Computed values

When polar o-HfO2 co-doped on the cation sublattice with La (12.5%) and Ta (12.5%) (stress-free, one quasi-random Hf24La4Ta4O64 cell) is calculated with DFT (LDA) (remark: not checked against measurements; uncertain, as one strain is very soft), the bulk modulus K (VRH) is 203 GPa and the arithmetic mean of the Voigt and Reuss shear moduli is 99 GPa.

We ran r2SCAN+rVV10 on a free-standing (010) film of 6 cation layers cut from monoclinic (P21/c) Hf0.5Zr0.5O2 (Hf and Zr in alternate planes, with 2 HCl taken up on each face per 27 Å² cell) (remark: not checked against measurements) and found that its mean cation–anion bond length in cation layer 1 (numbered from the surface, average of the two faces) is 2.204 Å, its mean cation–anion bond length in cation layer 2 (numbered from the surface, average of the two faces) is 2.138 Å and its mean cation–anion bond length in cation layer 3 (numbered from the surface, average of the two faces) is 2.135 Å.

When the etch step (*Ge)(*GeH)2GeH + MeOH(g) → (*Ge)(*GeH)2Ge(OCH3) + H2(g) (MeOH replacing H) on Ge(110), with one H on each top Ge atom (1.36 nm² cell) is calculated with RPBE//r2SCAN+rVV10 (remark: not checked against measurements), the E_ads of the reactant (negative if bound) is 0.08 eV, the ΔE_rxn with reactants and products at infinite separation is 0.14 eV, the ΔE_rxn from isolated reactants to adsorbed products (before desorption) is 0.16 eV and the desorption energy of the gas-phase product is -0.02 eV.

We ran DFT (r2SCAN) on a Ga atom (bonded to 4 O; 3.46 Å from the defect) at an O vacancy holding one H (charge +1; as H on metal; the missing O was bonded to 1 Ga and 2 Zn; nearest metals Zn at 1.8 Å, Zn at 2.6 Å, Ga at 3.5 Å, Zn at 3.6 Å and Zn at 3.6 Å) in non-crystalline InGaZnO4 (remark: not checked against measurements; a learned potential made the glass; includes a lasting rearrangement of the glass; without the cell's charged background, about 0.2 eV higher per unit of positive charge; with the core hole its sign may differ) and found that its initial-state Ga 1s core-level shift (CLS) from the mean Ga binding energy in the defect-free film is -0.36 eV and its Ga 1s binding energy shift without final-state effects, relative to the same atom in the absence of the defect is -0.22 eV.

When the I2-type BSF on (0001) in indium mononitride (space group P6_3mc) (under 2% tensile biaxial strain in the plane) is calculated with PBEsol on r2SCAN geometries (remark: not checked against measurements), the fault energy per unit area is 92.5 mJ/m².

We ran a collision-limit estimate on ωB97M(2)//PBE0-D3(BJ) with Lindemann falloff on the gas-phase reaction Si2Cl6 → SiCl2SiCl3 + Cl (remark: not checked against measurements) and found that its log10 of the upper limit to the rate constant in s⁻¹ at 300 °C in 100 Pa of N2 is -22.9.

We ran RPBE on rescaled rev-vdW-DF2 geometries on atomic B on the Al(111) surface (2.0 B atoms/nm², most stable site) (remark: the same calculation in rev-vdW-DF2 missed its lab check on pure metals; a whole plane shifted sideways, so it may depend on the slab's size) and found that its ΔE_B = E(B*) + (3/2) E(H2, gas) − E(*) − E(BH3, gas) is 0.48 eV.

When the reaction of MoI4 gas with 2 HCHO gas to form solid molybdenum, 2 CO(g) and 4 HI(g) is calculated with r2SCAN+rVV10//rev-vdW-DF2 (remark: this method missed its lab check, putting depositions too far uphill), the reaction energy from total electronic energies is 2.27 eV, the reaction free energy at 200 °C with each gas at 1 bar is 0.00 eV, the reaction free energy at 300 °C with each gas at 1 bar is -0.38 eV and the reaction free energy at 400 °C with each gas at 1 bar is -0.76 eV.

We ran transition-state theory on optB88-vdW//r2SCAN+rVV10 on TiCl4 adsorbed on a full inhibitor layer of acetic acid (bound by AcOH + NH2* → C2H3O2* + NH3; 4.3 per nm²), less one molecule per cell, on amorphous Si3N4 film surface with NH2 and NH site densities of 4.3 and 4.3 nm⁻², respectively (1.16 nm² cell) (remark: not checked against measurements; one patch of a glass that a learned potential made; the slab has a lower form; with estimated vibrations) and found that its Arrhenius activation energy of molecular desorption at 250 °C is 1.43 eV, its decadic logarithm of the molecular desorption rate constant in s⁻¹ at 150 °C is 0.3, its decadic logarithm of the molecular desorption rate constant in s⁻¹ at 250 °C is 3.6 and its decadic logarithm of the molecular desorption rate constant in s⁻¹ at 350 °C is 5.8.

When a Hf atom (bonded to 5 O at 1.98 to 2.25 Å; 2.3 Å from the defect's centre; 2.0 Å into the amorphous HfO2 from the interface) at an O vacancy (charge +2; 3.1 Å into the amorphous HfO2 from the interface) in a stack of bilayer of a-HfO2 on top of a-Al2O3 is calculated with r2SCAN ΔSCF on HSE06 geometries (remark: atoms' shifts narrowly missed their lab check; one small model of the interface; the frozen core made Hf's shifts 21% too large in test molecules), the Hf 4f BE shift (reference: mean peak position inside the amorphous HfO2, defect absent) is 1.17 eV.

We ran HSE06 on r2SCAN geometries on LiNbO3 (space group R3c) (LiNbO3-type structure, in uniaxial strain normal to (11-20), lateral lattice held) (remark: not checked against measurements) and found that its theoretical strength in uniaxial strain estimated at the r2SCAN peak-stress strain is 9.01 GPa.

We ran PBEsol (partly with r2SCAN force constants) + T-matrix and Boltzmann transport on C at the O position (C_O) in beta-gallium sesquioxide (threefold (two tetrahedral Ga neighbors) O site, charge +4, C relaxed off the site, like an interstitial beside a vacancy, no free-carrier scattering, 1e20 defects/cm³) (remark: the same calculation in r2SCAN missed its lab check on dopants that give free carriers; the defect's scattering is probably a little low; the longest shear waves are probably too slow; rough, as an atom is too loosely held to be harmonic) and found that its average inverse relaxation time for phonon-defect scattering at 1 THz is 34 ns⁻¹.

We ran rev-vdW-DF2 on MoOCl4 adsorbed on bare C54-TiSi2(001) (coverage 0.64 per nm², intact) (remark: not checked against measurements; partly dissociated, with a bond stretched by over 18%; the thin slab distorts; the surface is metastable, as it has a lower form; at best metastable, as a reacted form is lower in r2SCAN+rVV10) and found that its E_slab+ads − E_slab − E_ads,free is -6.40 eV.

We ran DD-PBE0 on HSE06 geometries on Fe on Sn's site in rutile SnO2 (space group P42/mnm) (charge -1, spin 5/2, about D2h symmetry, nucleus: Fe with 6 O at 2.04 to 2.05 Å, part of the defect and with the most spin) (remark: transition-metal guests' couplings missed their lab check; the orbital term is left out, and may be large) and found that its isotropic ⁵⁷Fe hyperfine coupling constant A_iso is -21.0 MHz and its ⁵⁷Fe dipolar hyperfine parameter A_dip (A∥ = A_iso + 2A_dip) is -0.05 MHz.

When gaseous Ge(OEt)4⁺ (doublet, cation of: tetraethoxygermane) is calculated with ωB97X-D3(BJ), the min. Ge-O distance (centre to ligand) is 1.720 Å, the center-to-ligand d_max(Ge–O) is 1.955 Å, the smallest O–Ge–O bond angle is 96 degrees and the widest O–Ge–O angle is 122 degrees.

When F⁻-assisted Si–Ge bond oxidation by H2O2 in water for the Si(GeH3)(OH)2-GeH3 cluster model of SiGe (3 further explicit waters, etchant at 1 mol/L, its parts already together, multistep oxidation) is calculated with ωB97M-V/SMD//B3LYP-D4 (remark: this method missed its lab check; the change with temperature is unreliable; ωB97M-V's barriers for Ge and SiGe are far above those from measured etch rates), the Gibbs free energy barrier at 80 °C (largest rise from the reactants or any preceding minimum) is 58.9 kJ mol⁻¹ and the log10 of the reaction rate per bond in 1/s from the Eyring equation at 80 °C with the preassociated etchant complex at 1 M is 4.2.

When V_O near the interface of m-HfO2 (001) over amorphous SiO2 (1.5 Å into the monoclinic HfO2 from interface 1, total charge +2, reaction: H in the O vacancy + H on a nearby anion → the vacancy + H2) is calculated with HSE06 + transition-state theory with a kT/h prefactor (remark: one path at one site in one model; not checked against measurements), the log10 of the forward rate constant (s⁻¹) from the ZPE-corrected barrier at 125 °C is -7.2, the log10 of the forward rate constant (s⁻¹) from the ZPE-corrected barrier at 400 °C is 1.3, the log10 of the reverse-reaction rate per second with zero-point vibrational energy correction, 125 °C is 10.2 and the log10 of the reverse-reaction rate per second with zero-point vibrational energy correction, 400 °C is 11.6.

We ran transition-state theory on r2SCAN+rVV10 on the reaction [C2H5O]* + MoO2Cl2 → Cl* + [C2H5O]MoO2Cl at a full inhibitor layer of ethanol (bound by EtOH + OH* → C2H5O* + H2O; 3.4 per nm²), less one molecule per cell, on amorphous SiO2 with 4.1 OH per nm² (1.45 nm² cell, gas at 10 Pa) (remark: not checked against measurements; one patch of a glass that a learned potential made; the slab has a lower form; with estimated vibrations) and found that its log10 of the net turnover frequency in s⁻¹ at 250 °C, neglecting competing reactions is -5.3, its log10 of the net turnover frequency in s⁻¹ at 400 °C, neglecting competing reactions is -4.2 and its log10 of the net turnover frequency in s⁻¹ at 550 °C, neglecting competing reactions is -3.5.

We ran r2SCAN+rVV10 on Pt/1T-HfSe2 monolayer with one upper-face Se monovacancy (one Pt atom, no substrate) (where it lands from above, in a periodic sheet of 47 atoms) and found that its top filled electronic level, measured from the vacuum level on the side where the atom sits is -5.95 eV and its LUMO level, with the atom-side vacuum level as zero is -4.84 eV.

When MoCl5 adsorbed on a full inhibitor layer of aniline (bound by aniline + OH* → C6H6N* + H2O; 2.7 per nm²), less one molecule per cell, on amorphous MoO3 with 4.1 OH per nm² (a model of molybdenum's native oxide) (1.46 nm² cell) is calculated with rev-vdW-DF2//r2SCAN+rVV10 (remark: not checked against measurements; one patch of a glass that a learned potential made), the molecular adsorption energy (negative if bound) is -1.66 eV.

We ran DFT (r2SCAN) on an O atom (of a hydroxyl; neighbours In at 2.12 Å (which has 5 O), In at 2.28 Å (6 O), In at 2.30 Å (6 O); H at 0.987 Å; 0.99 Å from the defect) at interstitial H (charge +1; as a hydroxyl; nearest metals In at 2.4 Å, Ga at 2.7 Å, In at 2.7 Å, In at 2.8 Å and In at 2.9 Å) in amorphous In-Ga oxide (In:Ga = 3:1) (remark: not checked against measurements; a learned potential made the glass; without the cell's charged background, about 0.2 eV higher per unit of positive charge; with the core hole its sign may differ) and found that its initial-state O 1s core-level shift (CLS) from the mean O binding energy in the defect-free film is 1.01 eV and its O 1s binding energy shift without final-state effects, relative to the same atom in the absence of the defect is 1.70 eV.

We ran RPBE at r2SCAN's lattice on a defect pair of a C interstitial and a H interstitial defect (C_i–H_i) in 4H-carborundum (4H polytype, charge -1, C1 symmetry, local vibrational mode: the highest of 7 found about its light atoms, mainly a stretch of C-H) (remark: further local modes may be missing) and found that its harmonic frequency is 2874 cm-1.

When thermal ALD of Mo3Si on Si-terminated Mo3Si(110) using Mo(C6H6)2, Si2Cl6 and H2 in sequence (doses: 10 Pa for 2 s then 100 Pa for 10 s then 100 Pa for 10 s, with 5 s purges) is calculated with a mean-field microkinetic model on rev-vdW-DF2 (worse than guessing on published processes) (remark: this model missed its lab check; the model has no sink for the precursor's carbon, so any that stays limits growth; some by-products' volatility is assumed; no growth of Mo3Si, with solid SiC favoured; that may be false, as this functional puts deposition too far uphill; the lack of growth may be false, as a ligand can't leave in the model), the net Mo atom uptake per ALD cycle at 100 °C is 0.00 atoms/nm², the net Si atom uptake per ALD cycle at 100 °C is 0.00 atoms/nm², the net Mo atom uptake per ALD cycle at 200 °C is 0.018 atoms/nm² and the net Si atom uptake per ALD cycle at 200 °C is 0.035 atoms/nm².

When the Zn(C2H5)(acac) surface species on the (0001) facet of Co (acac: acetylacetonate) is calculated with RPBE//rev-vdW-DF2 (remark: the same calculation in rev-vdW-DF2 missed its lab check; a bond is so stretched that an adsorbate may be little more than its pieces; some starts fell apart, so it may be short-lived), the chemisorption or physisorption energy (negative if bound) is 0.71 eV and the formation energy taking Zn(s), CH4(g), H2O(g) and H2(g) as the reference states is 8.50 eV.

We ran DFT (LDA) on polar orthorhombic (Pca21) ZrO2 with Y on 6.25% of the cation sites and compensating vacancies on 1.56% of the O sites (clamped to the polar phase's (111) plane at +1% biaxial strain, in its own lowest orientation, one quasi-random Zr30Y2O63 cell) (remark: not checked against measurements) and found that its ΔE vs. polar Pca21 film is 0.0 meV per formula unit.

We ran DFT (r2SCAN) on an In-on-As antisite defect (In_As) in CuAu-type In0.5Ga0.5As (In and Ga in alternate (001) planes (the real alloy is mostly random), charge 0, atom: As with 2 Ga at 2.51 Å and 2 In at 2.69 to 2.74 Å, 3.9 Å from the defect) and found that its net Bader charge on As in the ground state is -0.68 e and its As Bader charge variation ΔQ with respect to the perfect lattice is 0.01 e.

We ran rev-vdW-DF2 on the band of the Al-F stretch of F bonded to Al (the lower in wavenumber of 2 such; 9 modes per cell) on fluorinated α-Al2O3(1-102), with 8.2 terminal F and 8.2 bridging F per nm² (1.2 nm² cell) and found that its mean length of the bonds involved in the stretch is 1.639 Å.

When the gas-phase dissociative electron attachment e⁻ + MoO2(NEtMe) → MoO(NEtMe)⁻ + O is calculated with r2SCAN-D4//ωB97X-D3(BJ) (remark: not checked against measurements), the thermodynamic threshold energy at 0 K is 6.21 eV.

When shear displacement of 1/6[11-2] across the (111) slip plane in elemental ruthenium (space group Fm-3m) is calculated with RPBE on r2SCAN geometries (remark: not checked against measurements), the unstable stacking fault energy γ_usf with relaxation only normal to the slip plane is 509 mJ/m² and the generalized stacking fault energy (GSFE) at the end of the slip path, relaxed only normal to the fault plane is -534 mJ/m².

When the gas-phase reaction HN(CH3)2 + Si(OH)3(Si(OH)3) → SiH(OH)3 + Si(OH)3(N(CH3)2) (second reactant: a molecular model of an oxygen vacancy, which is an Si-Si bond; surface modeled: silica) is calculated with ωB97M-V//ωB97X-D3(BJ) (remark: not checked against measurements), the enthalpy change from reactants to products at 298 K is -96.9 kJ mol⁻¹, the Gibbs free energy of reaction at 100 °C and 1 bar is -102.4 kJ mol⁻¹, the Gibbs free energy of reaction at 200 °C and 1 bar is -104.1 kJ mol⁻¹, the Gibbs free energy of reaction at 300 °C and 1 bar is -105.9 kJ mol⁻¹ and the Gibbs free energy of reaction at 400 °C and 1 bar is -107.7 kJ mol⁻¹.

We ran r2SCAN on r2SCAN+rVV10 geometries on a surface Ru atom (bonded to H, 6 Al and 4 Ru; level with the adsorbate-free surface's top heavy atom; one of 2 alike) beside intact adsorbed Ti(NMe2)4 on bare RuAl(110) (coverage 1.00 per nm²) and found that its net Bader charge of the ruthenium atom in the ground state is -1.77 e, its QTAIM charge of Ru in the presence of the core hole, including the hole's charge is -1.61 e and its CLS_max − CLS_min for Ru 3d5/2 over like atoms (initial state) is 0.06 eV.

We ran r2SCAN+rVV10//rev-vdW-DF2 on dissociation of adsorbed CF2C(O)CHC(CF3)O into CF3CCHC(CF2)O* and O* on Al-terminated θ-CuAl2(001) (remark: not checked against measurements) and found that its ΔE of reaction with adsorbates at infinite separation is -1.54 eV.